Task: estimate the PET-OMat-S (machine-learned potential) result for ZrRh2Li in #123.
Answer: lowest optical phonon frequency at Γ (imaginary shown as negative) 113.1 cm-1

Q: What does DFT (r2SCAN) give for SnGe7Pb4 in P3m1?
A: The heat of formation is 0.24 eV/atom.

Task: estimate the DFT (r2SCAN) result for Mg3ZnSe4 in Amm2 (-1% biaxial strain in the (010) plane).
Answer: atomic volume 26.3 A^3/atom

Q: What does DFT (r2SCAN) give for Sc3Ir2Cu in #65?
A: The dimensionless electron–phonon coupling λ_el-ph is 0.299 and the electronic mean free path at T = 300 K is 10.49 nm.

Q: What does DFT-PBEsol give for strontium thioaluminate (SrAl2S4) in #97 ((110) plane strained biaxially by +1.6%)?
A: The lowest optical phonon frequency at Γ (imaginary shown as negative) is 61.74 cm-1, the direction-averaged optical dielectric constant is 4.803 and the direction-averaged n(0) is 2.192.

Q: What does hybrid DFT (HSE06) give for Co7Au in #225?
A: The heat of formation is -0.10 eV/atom.

Task: estimate the DFT (r2SCAN) result for MgZn3O4 in #215 (remark: without LO-TO splitting).
Answer: highest optical phonon frequency at Γ 548 cm-1

Task: estimate the DFT (r2SCAN) result for MgLu2HfO6 in R-3.
Answer: G_Hill 77.29 GPa, Young's modulus E in the Hill approximation 193.1 GPa, C11 349.6 GPa, C12 129.5 GPa and C13 47.94 GPa

Q: What does DFT-PBEsol give for SnGe3C2 in #8 (under an applied pressure of 4 GPa)?
A: The calculated band gap E_g is 0.00 eV.

Task: estimate the LAK result for Rb5AuO2Te in #123 (remark: doubtful: it includes the strain energy of another functional's geometry).
Answer: heat of formation -1.24 eV/atom

Task: estimate the PET-OMat-S (machine-learned potential) result for Pt7Au in #225.
Answer: polycrystalline longitudinal elastic wave velocity v_l 3.784 km s⁻¹, polycrystalline transverse sound velocity 1.471 km s⁻¹ and Debye temperature from elastic wave velocities 197.8 K

Q: What does PET-OMat-S (machine-learned potential) give for Ga3AlN3Sb in #8 ((001) plane strained biaxially by +1.2%)?
A: The strain-induced change in total energy is 2.322 meV per atom and the average in-plane stress (tensile positive) is 1.960 GPa.

Q: What does HISS give for HfMoGe4 in C2/m?
A: The calculated band gap E_g is 0.00 eV.

Q: What does DFT (r2SCAN) give for Al4N3P in Pmm2?
A: The lowest optical phonon frequency at Γ (imaginary shown as negative) is 178.4 cm-1.

Q: What does AM05 give for Mg2Zn2S2SeTe in #6 (remark: doubtful: it includes the strain energy of another functional's geometry)?
A: The mixing energy relative to Zn4S2SeTe and Mg4S2SeTe in the Pm structure is -2.864 meV per atom.

Task: estimate the r2SCAN-L result for Ti3In in #221.
Answer: density of states N(E) averaged over approximately E_F ± 0.2 eV 1.094 states/eV per atom

Task: estimate the rVV10 result for Pt2Se3Te in P3m1 (-1% uniaxial strain along [1-100]).
Answer: lowest optical phonon frequency at Γ (imaginary shown as negative) 32.72 cm-1

Task: estimate the AFQMC result for NaH2N in P-421m.
Answer: cohesive energy 3.071 eV/atom

Task: estimate the DFT-PBEsol result for rock-salt tin monotelluride (-2.25% strain along the [001] axis, no transverse cell relaxation).
Answer: lowest optical phonon frequency at Γ (imaginary shown as negative) 32.66 cm-1

Q: What does hybrid DFT (HSE06) give for TaW2MoSi8 in Cmmm?
A: The heat of formation is -0.43 eV/atom.

Task: estimate the DFT (r2SCAN) result for RbY2InS4 in P-6m2.
Answer: hole conductivity effective mass (directional harmonic mean) 1.037 m0

Q: What does HSEsol give for tetracobalt nitride (Co4N) in #221 ((001) plane strained biaxially by +2.4%)?
A: The calculated band gap E_g is 0.00 eV.

Q: What does SevenNet-l3i5 (machine-learned potential) give for CdPbC4N4S4 in #5?
A: The bulk modulus B_0 is 6 GPa.

Task: estimate the DFT-PBEsol result for Y3CuZrS7 in #186.
Answer: direction-averaged optical dielectric constant 8.531 and direction-averaged n(0) 2.921